First-principles data

With DFT (PBE), we obtain for the Ga_{Al} defect in 211 MAX phase Nb₂AlC (1-in-8 replacement) a ΔE_sub of 0.0 eV.